{"formula": "In4N3P", "sg": "Pm, No. 6", "xc": "r2SCAN meta-GGA", "density ρ [g/cc]": 6.209, "avg. NN distance r_NN [Å]": 2.209, "a [Å]": 6.010, "b [Å]": 3.683, "lattice parameter c [Å]": 6.431, "angle between the a and c axes of the conventional cell [degrees]": 90.50}
{"formula": "YAuInAl4", "sg": "P4/mmm", "xc": "r2SCAN meta-GGA", "density ρ [g/cc]": 6.076, "avg. NN distance r_NN [Å]": 2.756, "a [Å]": 4.441, "lattice parameter c [Å]": 7.046, "average distance from the Au site to its 8 nearest neighbors [Å]": 2.635}
{"formula": "ordered NiSn1.25Ge0.75", "sg": "P-43m, No. 215", "case": "+1.6% uniaxial strain along [001]", "xc": "r2SCAN meta-GGA", "density ρ [g/cc]": 7.847, "avg. NN distance r_NN [Å]": 2.605, "shortest Sn–X distance (X in the first shell) [Å]": 2.574, "distance from tin to the furthest atom in its first coordination sphere [Å]": 2.666, "⟨ε_⊥⟩ [%]": -0.446}
{"formula": "VYO4", "sg": "Cmcm, No. 63", "xc": "r2SCAN meta-GGA", "density ρ [g/cc]": 3.780, "avg. NN distance r_NN [Å]": 1.798, "a [Å]": 5.789, "b [Å]": 8.633, "lattice parameter c [Å]": 7.167, "d_min(V–any atom) [Å]": 1.675, "experimental value": "VYO4 (I41/amd): density = 4.23 g/cm³ (single crystal, 300 K)"}
{"formula": "Co2W", "sg": "Fd-3m, No. 227", "xc": "r2SCAN meta-GGA", "density ρ [g/cc]": 13.59, "avg. NN distance r_NN [Å]": 2.489, "a [Å]": 6.656, "average distance from the W site to its 16 nearest neighbors [Å]": 2.790}
{"formula": "Zn4Hg4Se5S3", "sg": "P1, No. 1", "xc": "r2SCAN meta-GGA", "density ρ [g/cc]": 6.566, "avg. NN distance r_NN [Å]": 2.429, "a [Å]": 6.721, "b [Å]": 7.119, "lattice parameter c [Å]": 8.219, "mean S–neighbor distance (4 nearest neighbors) [Å]": 2.458}
{"formula": "AlIn2P2Sb", "sg": "P3m1, No. 156", "xc": "r2SCAN meta-GGA", "density ρ [g/cc]": 4.532, "avg. NN distance r_NN [Å]": 2.509, "a [Å]": 4.243, "lattice parameter c [Å]": 10.35, "average distance from the Sb site to its 4 nearest neighbors [Å]": 2.677}
{"formula": "MgMoO4", "sg": "C2/c", "xc": "r²SCAN+rVV10", "density ρ [g/cc]": 4.388, "avg. NN distance r_NN [Å]": 1.835, "a [Å]": 6.279, "b [Å]": 12.01, "lattice parameter c [Å]": 4.829, "angle between the a and c axes of the conventional cell [degrees]": 130.0}
{"formula": "LuH2S2Cl", "sg": "P21/m", "xc": "HSE06 hybrid DFT", "density ρ [g/cc]": 4.068, "avg. NN distance r_NN [Å]": 1.801, "a [Å]": 7.668, "b [Å]": 3.794, "lattice parameter c [Å]": 7.972, "angle between the a and c axes of the conventional cell [degrees]": 103.2}
{"formula": "NiRhMo2", "sg": "Pmmm, No. 47", "xc": "r2SCAN meta-GGA", "density ρ [g/cc]": 10.64, "avg. NN distance r_NN [Å]": 2.620, "a [Å]": 2.688, "b [Å]": 3.867, "lattice parameter c [Å]": 5.307, "average distance from the Rh site to its 12 nearest neighbors [Å]": 2.703}
{"formula": "Lu2VAsO8", "sg": "I-4m2", "xc": "r2SCAN meta-GGA", "density ρ [g/cc]": 6.598, "avg. NN distance r_NN [Å]": 1.788, "a [Å]": 6.987, "lattice parameter c [Å]": 6.226, "mean Lu–neighbor distance (8 nearest neighbors) [Å]": 2.320}
{"formula": "BiAuBa2", "sg": "Fm-3m, No. 225", "xc": "r2SCAN meta-GGA", "density ρ [g/cc]": 7.757, "avg. NN distance r_NN [Å]": 3.617, "a [Å]": 8.353, "average distance from the Bi site to its 8 nearest neighbors [Å]": 3.617}